DFT-r2SCAN gives monoclinic KPrPdO<sub>3</sub> [C2/m] a specific heat at constant volume at 298 K of 0.381 J g⁻¹ K⁻¹.
DFT-r2SCAN gives orthorhombic Cs<sub>2</sub>BeF<sub>4</sub> [Pnma] a specific heat at constant volume at 298 K of 0.413 J g⁻¹ K⁻¹.
DFT-r2SCAN gives Na2S5 [Pnma] a specific heat at constant volume at 298 K of 0.766 J g⁻¹ K⁻¹.
r2SCAN+rVV10 predicts that rhombohedral AuBa<sub>2</sub>N [No. 166] has a specific heat at constant volume at 298 K of 0.197 J g⁻¹ K⁻¹.
DFT-r2SCAN gives Au2Ga2Se3S [C2] a specific heat at constant volume at 298 K of 0.235 J g⁻¹ K⁻¹.
DFT-r2SCAN predicts that Zn2(AsO4)(OH) [P-1] has a specific heat at constant volume at 298 K of 0.544 J g⁻¹ K⁻¹.
r2SCAN+rVV10 predicts that hexagonal ordered ZrBr<sub>1.5</sub>Cl<sub>1.5</sub> [P-62m] has a specific heat at constant volume at 298 K of 0.356 J g⁻¹ K⁻¹.
r2SCAN+rVV10 gives tetragonal SrThP<sub>2</sub>S<sub>8</sub> [P4<sub>2</sub>/mbc] a specific heat at constant volume at 298 K of 0.404 J g⁻¹ K⁻¹.
r2SCAN+rVV10 gives orthorhombic MgHg<sub>2</sub>Te<sub>3</sub> [Cmc2<sub>1</sub>] a specific heat at constant volume at 298 K of 0.179 J g⁻¹ K⁻¹.
r2SCAN+rVV10 gives monoclinic KTlO [C2/m] a specific heat at constant volume at 298 K of 0.268 J g⁻¹ K⁻¹.
DFT-r2SCAN predicts that KLuO2 [R-3m] has a specific heat at constant volume at 298 K of 0.347 J g⁻¹ K⁻¹.
r2SCAN+U predicts that orthorhombic Ba<sub>2</sub>Mn<sub>2</sub>O<sub>5</sub> [Pbam] has a specific heat at constant volume at 298 K of 0.402 J g⁻¹ K⁻¹.
DFT-r2SCAN predicts that tetragonal KLaTiO<sub>4</sub> [P4/nmm] has a specific heat at constant volume at 298 K of 0.489 J g⁻¹ K⁻¹.
DFT-r2SCAN gives half-Heusler VCoGe a specific heat at constant volume at 298 K of 0.364 J g⁻¹ K⁻¹.
DFT-r2SCAN gives monoclinic ordered CuGaTe<sub>0.5</sub>S<sub>1.5</sub> [C2] a specific heat at constant volume at 298 K of 0.374 J g⁻¹ K⁻¹.
DFT-r2SCAN predicts that Li3VO4 [Pmn21] has a specific heat at constant volume at 298 K of 1.03 J g⁻¹ K⁻¹.
r2SCAN+rVV10 predicts that orthorhombic Rb<sub>2</sub>AgBr<sub>3</sub> [Pnma] has a specific heat at constant volume at 298 K of 0.284 J g⁻¹ K⁻¹.
r2SCAN+U predicts that orthorhombic Li<sub>2</sub>FeBr<sub>4</sub> [Cmmm] has a specific heat at constant volume at 298 K of 0.429 J g⁻¹ K⁻¹.
r2SCAN+rVV10 predicts that monoclinic BaPb<sub>5</sub>S<sub>6</sub> [C2/m] has a specific heat at constant volume at 298 K of 0.212 J g⁻¹ K⁻¹.
r2SCAN+rVV10 predicts that monoclinic Sr<sub>5</sub>CaSe<sub>6</sub> [C2/m] has a specific heat at constant volume at 298 K of 0.304 J g⁻¹ K⁻¹.
DFT-r2SCAN predicts that orthorhombic AlS<sub>5</sub>ScSr<sub>2</sub> [No. 36] has a specific heat at constant volume at 298 K of 0.497 J g⁻¹ K⁻¹.
r2SCAN+rVV10 predicts that monoclinic ordered Ba<sub>0.25</sub>Sr<sub>0.5</sub>Ca<sub>0.25</sub>Te [P2/m] has a specific heat at constant volume at 298 K of 0.226 J g⁻¹ K⁻¹.
DFT-r2SCAN gives monoclinic NaCa<sub>2</sub>IO<sub>6</sub> [P2<sub>1</sub>/c] a specific heat at constant volume at 298 K of 0.585 J g⁻¹ K⁻¹.
DFT-r2SCAN predicts that orthorhombic Tl<sub>2</sub>P<sub>2</sub>S<sub>6</sub> [Immm] has a specific heat at constant volume at 298 K of 0.327 J g⁻¹ K⁻¹.